* VAl$_{3}$ (I4/mmm), Al3Ti-type structure: GGA-PBEsol a-axis length 3.740 Å, unit cell dimension c 8.250 Å
* β-Ga$_{2}$O$_{3}$ (C2/m), Ti$_{\mathrm{Ga}}$–Li$_{\mathrm{Ga}}$, global-minimum configuration found for each charge state: HSE (remark: its two charges lie on unlike sites or axes; not checked against measurements) acceptor ionization energy (0/-) 1.18 eV, pressure coefficient of the (0/-1) charge transition level with respect to the valence band edge 6 meV/GPa, pressure coefficient of the (0/-1) transition level relative to the conduction band, as depth below the CBM 41 meV/GPa
* ZnInGaO$_{4}$ (R3m), oxygen vacancies, ordered cell, site: O (nearest neighbors 1 Ga, 3 Zn), charge state: +2, carrier scattering excluded, directional avg.: r2SCAN + T-matrix and Boltzmann transport (remark: this method missed its lab check on dopants that give free carriers; the defect's scattering is probably a little low; the real, disordered material conducts heat much less well; a lower structure may have been missed; this charge state may not be the stable one) threshold defect concentration (50% decrease in lattice thermal conductivity κ$_{lat}$, 300 K) 6.1e+20 per cm³
* Ru(0001) slab with H adatoms in threefold fcc sites at full monolayer coverage, C atom (in a molecule with no bond to the surface; bonded to H and 2 C; one of 4 alike) of intact adsorbed benzotriazole, surface concentration Γ = 0.99 nm⁻²: r2SCAN ΔSCF on r2SCAN+rVV10 geometries (remark: not checked against measurements; a charge-transfer final state, so the main line may lie higher) core-level C 1s binding-energy shift (relative to C bonded to H and 2 C in gaseous benzotriazole, a mean over 4 such atoms, after adding the adsorbate-free surface's work function) -1.39 eV, final-state (screening) part of the C 1s shift (relative to C bonded to H and 2 C in gaseous benzotriazole, a mean over 4 such atoms, after adding the adsorbate-free surface's work function) -1.76 eV
* amorphous In-Zn oxide (In:Zn = 1:5), O atom (bonded to 1 In and 3 Zn; 3.14 Å from the defect) at an O vacancy holding two H (charge 0; as two H on metals; the missing O was bonded to 2 In and 2 Zn; nearest metals Zn at 2.1 Å, Zn at 2.1 Å, In at 2.2 Å, In at 2.8 Å and Zn at 3.2 Å): HSE06 on r2SCAN geometries (remark: such values missed their lab check; a learned potential made the glass) ¹⁷O quadrupolar coupling constant C_Q -1.70 MHz
* sapphire (Al$_{2}$O$_{3}$), C$_{\mathrm{O}}$, total magnetization (μB): 1 for q = +5, 0 for q = +4, metastable minimum for q = +4: r²SCAN (remark: it has rearranged away from the named sites; one charge is never the lowest (negative U); the same atoms are lower as another defect; an unsure charge correction; one charge would lose its carrier to a band; such energies were too low in their lab check) vertical luminescence energy for conduction-band electron capture, initial defect charge +5 5.07 eV, vertical photoionization energy for hole emission from charge state +5 2.08 eV
* Si dangling bond (backed by three Si) with added H near the interface of SiO2 on Si0.75Ge0.25(001) strained to Si, z = 0.8 Å into Si$_{0.75}$Ge$_{0.25}$, with z = 0 at interface 2: HSE (remark: one site in one model) total spin moment in charge state 0 0.00 μ_B
* Si(111), with one OH on each top Si atom, ordered monolayer of the aminosilane C22H49NSi (O-H* + R-SiMe2(NMe2) → O-SiMe2R* + HNMe2, R = octadecyl), 2.23 molecules/nm², 2 per cell: rev-vdW-DF2 (remark: this kind of calculation missed its lab check) d$_{SAM}$ (top uncoated-surface atom to top adsorbate atom, excl. H) 11.8 Å
* TaAs (I4$_{1}$md), freestanding 1.17-nm-thick (001)-oriented thin film, 8-atomic-layer slab, asymmetric termination, ordered O adsorption on the Ta-terminated top side at a coverage of 8.4 × 10¹⁴ atoms/cm²: PBEsol on rescaled r2SCAN geometries Fermi-level DOS normalized per conductor atom 0.278 states/(eV atom)
* dicobalt hexacarbonyl tert-butylacetylene adsorbed on bare GaN(10-10), coverage 0.55 per nm², reacted: 1 of its Co on 1 Ga, 2 of its C on 1 N, 3 of its O on 1 Ga, rearranged, and in the adsorbate 1 C-C and 1 Co-C bonds formed: RPBE-D3//r2SCAN+rVV10 (remark: not checked against measurements; other products may be lower) reactive chemisorption energy, gas-phase reference (negative = exothermic) -3.47 eV
* amorphous mixed oxide of indium, gallium and zinc in the atomic proportions 10:1:1, O atom (bonded to 3 In at 2.09 to 2.18 Å), pristine, quenched model 6: r²SCAN (remark: such values missed their lab check; a learned potential made the glass) ¹⁷O quadrupolar coupling constant C_Q 2.49 MHz, EFG tensor asymmetry 0.72
* molybdenite (MoS$_{2}$) (P6$_{3}$/mmc), C$_{\mathrm{S}}$, total spin moment of 0 μB in the 0 charge state and 1 μB in the -1 charge state: DD-r2SCAN (remark: such values missed their lab check) relaxation energy in charge state 0, from the equilibrium geometry of charge state -1 0.10 eV, HR factor, q = 0, starting at the q = -1 geometry 3.3, effective phonon energy at charge 0, 0/-1 configuration coordinate 31 meV, relaxation energy in charge state -1, from the equilibrium geometry of charge state 0 0.14 eV, HR factor, q = -1, starting at the q = 0 geometry 3.6, effective phonon energy at charge -1, 0/-1 configuration coordinate 39 meV